Simulation summary

| Crystal | Case | Functional | Remark | Quadrupole coupling C_Q of ¹⁷O [MHz] |
|---|---|---|---|---|
| a-InGaZnO4 (cooling rate 3 K/ps) | O atom (bonded to 1 Ga and 2 Zn; 3.06 Å from the defect) at interstitial H (charge -1; as a hydroxyl; nearest metals Ga at 2.4 Å, Ga at 2.4 Å, Zn at 2.6 Å, Ga at 3.2 Å and Ga at 3.3 Å) | HSE06 on r2SCAN geometries | such values missed their lab check; a learned potential made the glass; it may ionize in a larger cell; metals trap two of the electrons, and in HSE06 such forms are almost never as stable as charge +1 | -6.12 |